Computed values

Calculations on vacancy-ordered double perovskite cesium tin(IV) iodide with DFT (PBE) yield a computed largest eigenvalue gap in the neighborhood of the Fermi level of 2.269 eV and a computed HOMO-LUMO energy gap ΔEHL of 0.260 eV.

With DFT (PBE), we obtain for neutral Cu at an interstitial site in wurtzite indium nitride (biaxial ε∥ = -1.5% on (0001), 36 atoms/cell) a computed HOMO-LUMO energy gap ΔEHL of 0.000 eV.

When SiC (6H, P63mc) is measured, the electron affinity is 3.45 eV. With DFT (PBEsol), we obtain for the (11-20) surface of SiC [P-6m2] (10.8 Å film) a CBM depth below vacuum of 4.4 eV.

Experimentally, Pt (Fm-3m) has a mean surface energy of 2.28 J/m² (at the melting point). With DFT (PBEsol), we obtain for the (111) surface of face-centered cubic platinum (16.0 Å thick layer) (remark: doubtful: it includes the strain energy of another functional's geometry) a surface energy σ of 2.0 J/m².

Calculations on a neutral F vacancy defect (site 1 of 2) in orthorhombic sodium tetrafluoroborate (36-atom supercell) with DFT (PBEsol) yield a mean outward relaxation of the nearest neighbours around the defect of -0.083 angstrom and a largest displacement of a host atom of 0.091 angstrom.

Calculations on a neutral N vacancy defect in orthorhombic Al1 Ga1 N1 P1 [Pmm2] (32-atom supercell, referenced to the pure elements) with PET-OMAD-S (machine-learned potential) yield a defect formation enthalpy ΔHf of 2.6 eV.

Calculations on Fe substituting for In (site 2 of 3) in In3BAs4 [Pm] (8.33% Fe) with DFT (PBE) yield an a-axis lattice constant of 6.797 angstrom, a length of lattice vector b of 3.985 angstrom, a unit-cell edge length c of 7.224 angstrom, a mean distance between the dopant and its 4 nearest neighbours of 2.479 angstrom and a change in cell volume per atom of -2.618 %.

Calculations on cubic neodymium hexaboride [Pm-3m] with DFT (PBEsol) (remark: doubtful) yield a DOS near EF (about ±0.2 eV) of 0.963 states/eV per atom.

Calculations on Se substituting for N (site 4 of 5) in Ta3Nb3CN5 [P4mm] (10% Se) with DFT (PBEsol) yield a DOS near EF (about ±0.4 eV) of 0.415 states/eV per atom.

With DFT (PBE), we obtain for Zn replacing Ag (site 4 of 5) in trigonal Ag5 Li3 [P3m1] (with 20% zinc) a DOS near EF (about ±0.4 eV) of 0.330 states/eV per atom.

With r2SCAN+D3(BJ), we obtain for S substituting for Se (site 1 of 4) in BiSbSe2Te [Cm] (1 in 12) an energy of substitution of 0.0 eV.

Calculations on cubic Cs1 I6 Rb1 Sn1 [F-43m] with mBJ yield a CBM effective mass of 0.25 m_0.

With DFT (PBE), we obtain for a neutral F vacancy in LiF [Fm-3m] (32-atom cell) a total spin moment per cell of 1 Bohr magnetons and a largest local magnetic moment (spin contribution) of 0.015 Bohr magnetons.

Calculations on trigonal C12 Ge1 Pb2 Si9 [P3m1] with GFN1-xTB (tight binding) yield a compression modulus of 186 GPa.

Calculations on As substituting for C in Ti3C2F [P-4m2] (1 in 8) with PET-OMat-S (machine-learned potential) yield an energy of substitution of 0.6 eV.

Calculations on Ti replacing Ta in trigonal N4 Nb2 Ta1 Zr1 [P3m1] (1/4 substitution) with r2SCAN meta-GGA (remark: doubtful: it includes the strain energy of another functional's geometry) yield an energy of substitution of -1.1 eV.

Calculations on a neutral B vacancy defect in orthorhombic B1 C7 Cs1 [Amm2] (36-atom supercell) with DFT (PBEsol) yield a mean outward relaxation of the nearest neighbours around the defect of -0.036 angstrom and a largest displacement of a host atom of 0.165 angstrom.

With r2SCAN meta-GGA, we obtain for hexagonal Hf5 Sc1 [P-62m] a DOS near EF (about ±0.2 eV) of 0.599 states/eV per atom.

With DFT (PBEsol), we obtain for orthorhombic C1 Ge1 Pb1 Si1 [I212121] a V/N of 19 Å^3/atom.

With MACE-MPA-0 (machine-learned potential), we obtain for Sb substituting for Mg in KMgAs [P63mc] (1 in 8) an energy of substitution of 0.6 eV.

Calculations on a neutral Al vacancy defect in orthorhombic ordered Sc0.5Al0.5N [Pna21] (32-atom supercell) with r2SCAN meta-GGA yield a mean outward relaxation of the nearest neighbours around the defect of 0.172 angstrom and a largest displacement of a host atom of 0.298 angstrom.

Calculations on the (010) surface of monoclinic Au2 Ba1 O4 Pb1 [C2/m] (3.8 Å thick layer) with PW91 yield an E_vac − E_VBM of 5.2 eV.

Measurements on Ga2O3 (R-3c) find a density of 6.44 g/cm³ (corundum, calculated from unit cell) and a = 4.98, c = 13.43 Å (α). Calculations on alpha-Ga2O3 [R-3c] with DFT (PBEsol) yield a density of 6.412 g/cm³, an average nearest-neighbor distance of 1.931 angstrom, an a-axis lattice constant of 5.000 angstrom, a unit-cell edge length c of 13.45 angstrom and a mean Ga–neighbor distance (6 nearest neighbors) of 2.004 angstrom.

Calculations on the (101) surface of tetragonal cobalt distannide [I4/mcm] (6.1 Å thick layer) with DFT (PBEsol) yield a surface energy σ of 0.9 J/m².

With WC, we obtain for trigonal Cd6 Hg5 Mg1 S6 Te6 [P31m] (remark: doubtful: it includes the strain energy of another functional's geometry) a CdHgSTe–CdMgSTe mixing energy (P3m1 endmembers as reference) of 16.66 meV/atom.

With DFT-LDA, we obtain for a slab cut parallel to the (100) plane of Ag1 O1 P1 Th1 (slab thickness of about 8 Å, indexed in the ordered cell, Th atoms nearest the surface replaced with Hf) an E_vac − E_VBM of 4.3 eV.

With PBE+D3(BJ), we obtain for a neutral Ga vacancy (next to 3 Ga, 4 Ge and 3 Si) in GaSiGe2 [P1] (32-atom cell, from the pure elements) (remark: doubtful: it includes the strain energy of another functional's geometry) a defect formation enthalpy ΔHf of 0.8 eV.

With LAK, we obtain for the (100) surface of tetragonal Al3 As2 Bi1 [I-4m2] (10.4 Å thick layer) (remark: doubtful: it includes the strain energy of another functional's geometry) a surface energy σ of 0.7 J/m².

Calculations on rhombohedral C2 Si3 [R-3m] with GFN1-xTB (tight binding) yield a DOS near EF (about ±0.4 eV) of 0.165 states/eV per atom.

Calculations on a 2D slab of β-indium monoselenide (1L nanosheet) with PET-OMat-S+D3(BJ) (machine-learned potential) yield an energy of cleavage of 0.3 J/m².

With DFT-LDA, we obtain for the (010) surface of monoclinic As1 B2 Ga1 N2 [Cm] (9.1 Å thick layer) (remark: doubtful: the cells may differ in a second way, such as a distortion that only some of them made, so their differences needn't come from the stated change) an E_vac − E_VBM of 5.3 eV.

With DFT (PBE), we obtain for rhombohedral Cd1 O6 Sn2 Zn1 [R3] (remark: doubtful) an orientationally averaged effective hole mass (harmonic average) of 2.694 m_0.